Relaxed structures from a DFT study of Mg on Hf's site next to N on O's site in HfO2 (Pca21); on the O site with 3 Hf at a mean 2.10 Å

They can include metastable forms, forms that only their symmetry keeps from distorting, and reference structures, such as a clean host or a free molecule. Many lattices were held, and may come from another functional. Learned potentials proposed many of the starting structures, and made any amorphous part.

A supercell with the defect (47 Hf, 1 Mg, 1 N and 95 O atoms, charge +2, net moment 1 μB), relaxed in HSE06:
144
Lattice="-5.2461 -10.0602 5.0588 -5.2461 5.0301 -10.1176 5.2461 -5.0301 -10.1176" pbc="T T T"
Hf -0.146 -1.153 -17.705
O -1.434 -4.829 -16.424
O -1.401 0.177 -16.447
O -0.708 -2.186 -15.893
Hf -2.541 -6.185 -15.246
Hf -2.449 -1.199 -15.179
Hf 0.145 -3.873 -15.139
O -3.907 -5.25 -13.906
O -1.261 -5.059 -13.874
O -3.823 -0.208 -13.908
O -1.208 0.162 -13.919
O -4.546 -2.87 -13.357
O -1.891 -2.227 -13.391
O 0.683 -2.899 -13.33
O -2.537 -7.4 -13.189
Mg -2.619 -9.422 -12.671
Hf 2.46 -3.844 -12.659
Hf -5.495 -6.019 -12.557
Hf -2.818 -3.844 -12.621
Hf -0.162 -1.185 -12.628
Hf -2.799 1.167 -12.632
Hf -0.077 -6.169 -12.536
N -3.648 -7.392 -12.443
O -4.017 -10.257 -11.363
O 1.241 -5.193 -11.36
O 3.842 -4.867 -11.411
O -1.381 -4.795 -11.363
O -4.033 -0.179 -11.375
O -1.401 0.179 -11.398
O -1.329 -9.928 -11.326
O -4.025 -5.138 -11.314
O -3.351 -7.751 -11.168
O -5.926 -7.219 -10.87
O -0.738 -7.174 -10.819
O 1.946 -2.852 -10.835
O -3.315 -2.821 -10.833
O -5.95 -2.147 -10.82
O -0.686 -2.14 -10.813
O -3.33 2.164 -10.834
Hf -2.439 -11.247 -10.113
Hf -5.125 -8.954 -10.113
Hf 0.146 -8.904 -10.125
Hf 2.797 -6.228 -10.094
Hf 0.21 -3.798 -10.089
Hf -2.448 -1.142 -10.095
Hf -5.07 1.179 -10.103
Hf -2.388 -6.073 -10.037
Hf -5.059 -3.786 -10.047
O -3.841 -10.243 -8.856
O 4.048 -4.804 -8.864
O -1.218 0.213 -8.854
O -1.226 -9.867 -8.828
O -3.802 -5.16 -8.809
O 1.426 -5.204 -8.847
O -6.437 -4.855 -8.848
O -1.184 -4.82 -8.842
O -3.847 -0.18 -8.829
O -6.471 0.196 -8.84
O -4.468 -7.844 -8.446
O -1.919 -12.225 -8.296
O 0.713 -7.883 -8.31
O -7.133 -7.231 -8.329
O -1.9 -7.199 -8.345
O 3.336 -7.183 -8.308
O -4.541 -2.827 -8.261
O 0.774 -2.823 -8.308
O -7.171 -2.168 -8.29
O -1.898 -2.166 -8.304
O -4.539 2.189 -8.31
Hf -0.172 -11.249 -7.585
Hf -2.784 -8.89 -7.585
Hf 2.444 -8.87 -7.602
Hf -5.4 -6.217 -7.583
Hf -0.151 -6.207 -7.576
Hf -8.033 -3.869 -7.596
Hf 2.474 -3.851 -7.587
Hf -5.443 -1.152 -7.552
Hf -0.174 -1.153 -7.581
Hf -2.809 1.187 -7.559
Hf -2.791 -3.816 -7.525
O -9.274 -5.271 -6.397
O 1.222 -10.255 -6.328
O -4.015 -10.243 -6.338
O -1.393 -9.885 -6.312
O -4.038 -5.221 -6.308
O 1.234 -5.221 -6.329
O -6.667 -4.853 -6.334
O -1.403 -4.844 -6.321
O -4.062 -0.191 -6.294
O -1.415 0.173 -6.33
O -0.68 -12.252 -5.762
O -3.339 -7.875 -5.813
O 1.901 -7.902 -5.777
O -5.967 -7.227 -5.809
O -0.714 -7.2 -5.786
O 1.936 -2.861 -5.79
O -0.71 -2.182 -5.777
O -8.635 -2.891 -5.75
O -3.356 -2.852 -5.746
O -6.039 -2.183 -5.716
O -3.353 2.141 -5.733
Hf 0.127 -14.06 -5.218
Hf -5.07 -8.897 -5.069
Hf 0.157 -8.869 -5.059
Hf -7.699 -6.206 -5.051
Hf 0.181 -3.869 -5.065
Hf -2.458 -1.166 -5.057
Hf -2.417 -11.232 -5.049
Hf -2.456 -6.192 -5.049
Hf -5.103 -3.876 -5.049
O -9.172 -5.135 -3.862
O -3.832 -10.263 -3.8
O -1.267 -9.805 -3.786
O -3.816 -5.191 -3.785
O -6.397 -4.943 -3.837
O -1.199 -4.836 -3.797
O -3.832 -0.194 -3.769
O -1.215 0.176 -3.802
O -1.723 -12.268 -3.266
O -4.542 -7.89 -3.275
O 0.718 -2.874 -3.268
O -1.951 -2.177 -3.252
O -7.207 -7.165 -3.203
O -1.924 -7.176 -3.237
O -4.674 -2.858 -3.216
Hf -0.188 -1.224 -2.571
Hf -2.831 -8.854 -2.531
Hf -5.39 -6.214 -2.501
Hf -0.173 -6.19 -2.522
Hf -2.803 -3.866 -2.519
O -4.024 -10.245 -1.274
O -4.003 -5.221 -1.258
O -1.41 -4.823 -1.266
O -1.408 -9.844 -1.248
O -3.335 -7.88 -0.717
O -5.962 -7.25 -0.716
O -3.368 -2.832 -0.741
O -0.711 -2.169 -0.727
Hf -2.444 -11.254 0.023
Hf -5.068 -8.904 0.007
Hf -2.453 -6.192 0.005
O -3.821 -10.261 1.245
O -3.853 -5.218 1.263
O -4.548 -7.916 1.829
